Compound & Space group & Case & Theory & Remark & min. internuclear distance [angstrom] \\
\hline
monoclinic ordered Hf$_{0.5}$Zr$_{0.5}$O$_{2}$ & Pc & - & DFT-PBEsol & - & 2.034 \\
monoclinic K$_{2}$MgMnF$_{6}$ & C2/m & - & DFT-PBE & - & 2.003 \\
monoclinic Ni$_{3}$Sn$_{4}$ & C2/m & - & DFT-PBEsol & - & 2.518 \\
monoclinic gallium oxide & - & - & DFT-PBEsol & - & 1.838 \\
monoclinic Rh$_{2}$Cu$_{3}$Al$_{5}$ & Cm & - & DFT-PBE & - & 2.454 \\
monoclinic CdBiS$_{2}$Br & C2/m & - & DFT (r2SCAN) & - & 2.602 \\
monoclinic InGaS$_{3}$ & Cm & - & DFT-PBE & - & 2.343 \\
NaSb & P21/c & - & DFT (r2SCAN) & - & 2.858 \\
monoclinic TiMoGeSi$_{3}$ & C2 & - & DFT-PBEsol & - & 2.496 \\
monoclinic AgIn & C2/m & - & DFT-PBE & - & 2.907 \\
HfZr2N3 & P21/m & - & DFT-PBE & - & 2.245 \\
monoclinic TaAsP & C2/m & - & DFT-PBEsol & - & 2.388 \\
IrRh2Al3 & C2/m & - & DFT-PBEsol & - & 2.565 \\
monoclinic In$_{2}$Al$_{2}$N$_{3}$As & Cm & - & DFT-PBEsol & - & 1.874 \\
monoclinic AuAl & P2$_{1}$/m & - & DFT-PBE & - & 2.618 \\
monoclinic Au$_{4}$Cu & C2/m & - & DFT-PBE & - & 2.721 \\
monoclinic IrPtSi$_{2}$ & P2$_{1}$/m & - & DFT-PBE & - & 2.407 \\
monoclinic NiFe & C2/m & - & DFT-PBE & - & 2.461 \\
monoclinic dicopper tin trisulfide & Cc & - & DFT-PBEsol & - & 2.262 \\
orthorhombic HInO$_{2}$ & Pmn2$_{1}$ & (100) face, thickness t = 6.5 Å & DFT (LDA) & doubtful & 1.117 \\
monoclinic ScIn$_{2}$Cu$_{3}$O$_{6}$ & C2/m & - & DFT (r2SCAN) & - & 1.825 \\
Zn2CdHg3Te6 & Cm & - & DFT (r2SCAN) & - & 2.656 \\
monoclinic CuIn$_{2}$ & C2/m & - & DFT-PBEsol & - & 2.687 \\
baddeleyite-type TiO2 & P21/c & - & DFT-PBEsol & - & 1.874 \\
monoclinic Th$_{3}$B$_{2}$C$_{3}$ & P2/m & - & DFT-PBEsol & - & 1.528 \\
monoclinic ordered Hf$_{0.5}$Ti$_{0.5}$GeSi & C2 & - & DFT-PBE & - & 2.635 \\
monoclinic ordered In$_{0.25}$Ga$_{0.25}$Al$_{0.5}$P & Cm & - & DFT-PBE & - & 2.354 \\
monoclinic FeCoB$_{2}$ & P2$_{1}$/m & - & DFT-PBE & - & 1.810 \\
In2GaAlAs3P & Cm & - & DFT-PBEsol & - & 2.363 \\
monoclinic ordered Sc$_{0.6}$Ga$_{0.4}$N & C2/m & - & DFT-PBEsol & - & 2.066 \\
monoclinic ordered In$_{0.25}$Al$_{0.5}$Ga$_{0.25}$As$_{0.75}$Sb$_{0.25}$ & Cm & - & DFT (r2SCAN) & - & 2.453 \\
monoclinic Hf$_{5}$NbN$_{6}$ & C2/m & - & DFT-PBEsol & - & 2.193 \\